Computed values

MgAgAs-type HoPdSb by r2SCAN meta-GGA → formation energy per atom -1.26 eV per atom